## ordered Sn<sub>0.2</sub>Si<sub>0.8</sub>C in Cm, +1% [010] uniaxial strain, lateral dimensions fixed
GFN1-xTB (tight binding) results
remark: doubtful
electron band mass: 0.42 m₀

## ordered CuIn<sub>0.5</sub>Al<sub>0.5</sub>O<sub>2</sub> in P-6m2, at p = 4 GPa
PBE+D3 results
remark: doubtful: the differences between the cells may be largely numerical noise or rounding
electron band mass: 0.61 m₀

## Na<sub>3</sub>V<sub>6</sub>N<sub>11</sub> in P4bm
DFT (LDA) results
electron band mass: 1.40 m₀

## ordered ZnS<sub>0.5</sub>Te<sub>0.5</sub> in R3m, +0.8% (0001) biaxial strain
GLLB-SC results
electron band mass: 0.16 m₀

## AgSbF<sub>4</sub> in Cmmm
DFT-PBEsol results
electron band mass: 0.80 m₀

## Ga<sub>3</sub>Al<sub>3</sub>AsP<sub>5</sub> in P1, at p = 1 GPa
GLLB-SC results
electron band mass: 0.36 m₀

## ordered Bi<sub>2</sub>S<sub>1.5</sub>Te<sub>1.5</sub> in R3m, +1% (0001) biaxial strain
PBE+D3(BJ) results
remark: doubtful: the gap is so narrow that the bands may be inverted
electron band mass: 0.29 m₀

## BN in F-43m, at 3 GPa
DFT-r2SCAN results
electron band mass: 0.38 m₀

## Na2CO3 in C2/m, +3% uniaxial strain along [001]
mBJ results
electron band mass: 3.42 m₀

## scheelite NaReO<sub>4</sub>
DFT-r2SCAN results
electron band mass: 2.98 m₀

## Mg<sub>4</sub>CBr<sub>4</sub> in I4/mmm, at p = 6 GPa
PBE+D3 results
electron band mass: 0.16 m₀

## ordered Al<sub>0.5</sub>In<sub>0.5</sub>P<sub>0.5</sub>As<sub>0.5</sub> in R3m, +0.8% (11-20) biaxial strain
DFT-PBE results
electron band mass: 0.07 m₀

## BiInSe<sub>2</sub>Te in R3m
r2SCAN+D3(BJ) results
electron band mass: 0.20 m₀

## H<sub>2</sub>SeO<sub>3</sub> in P1
PBEsol+D3(BJ) results
electron band mass: 1.03 m₀

## NaLaTi<sub>2</sub>O<sub>6</sub> in P4/mmm
DFT-PBEsol results
remark: doubtful
electron band mass: 0.60 m₀

## AlB<sub>6</sub>N<sub>7</sub> in Fmm2
r2SCAN+D3(BJ) results
electron band mass: 0.51 m₀

## Ge3SiO8 in P2, +1% biaxial strain in the (001) plane, other dimensions held
DFT-PBE results
electron band mass: 0.23 m₀

## Ge<sub>2</sub>CO<sub>6</sub> in C222, at p = 2.5 GPa
DFT-PBE results
electron band mass: 0.48 m₀

## YScInN<sub>3</sub> in Cm
DFT (LDA) results
electron band mass: 0.35 m₀

## wurtzite GaP in P6<sub>3</sub>mc
DFT-PBE results
electron band mass: 0.18 m₀
measured: GaP (zincblende, F-43m): electron mass 0.35 m_e

## TiSn<sub>3</sub>S<sub>8</sub>, free-standing 2D crystal
DFT-r2SCAN results
electron band mass: 0.45 m₀

## YSc4InN6 in C2/m
DFT (LDA) results
remark: doubtful
electron band mass: 0.33 m₀

## YScAlN<sub>3</sub> in Pm
DFT-PBE results
electron band mass: 0.35 m₀

## TiSi<sub>3</sub>O<sub>8</sub> in R-3m, -0.75% (11-20) biaxial strain
DFT-PBEsol results
remark: doubtful
electron band mass: 3.94 m₀

## In<sub>3</sub>GaAl<sub>2</sub>N<sub>6</sub> in P3m1, -3% [0001] uniaxial strain, lateral dimensions fixed
DFT-PBEsol results
electron band mass: 0.12 m₀

## ordered W<sub>0.75</sub>Mo<sub>0.25</sub>S<sub>2</sub> in Pmm2, -0.8% (010) biaxial strain
GFN1-xTB (tight binding) results
remark: doubtful
electron band mass: 1.28 m₀

## Y<sub>2</sub>SiGeO<sub>7</sub> in Cm
DFT-r2SCAN results
electron band mass: 0.49 m₀

## ordered Sc<sub>0.5</sub>In<sub>0.5</sub>N in P2/m
DFT-PBE results
electron band mass: 0.30 m₀

## Mg4AlNbO8 in I-4
RPBE results
electron band mass: 4.92 m₀

## CSi<sub>2</sub>N<sub>4</sub> in P2<sub>1</sub>/m
DFT-PBE results
remark: doubtful
electron band mass: 0.70 m₀

## InAlGaAs<sub>3</sub> in Cm
DFT-PBE results
remark: doubtful: the gap is so narrow that the bands may be inverted
electron band mass: 0.03 m₀

## ordered Ba<sub>0.5</sub>Ca<sub>0.5</sub>Hf<sub>0.5</sub>Zr<sub>0.5</sub>O<sub>3</sub> in I-4, +1% biaxial strain in (100), no Poisson relaxation
DFT-PBEsol results
electron band mass: 1.22 m₀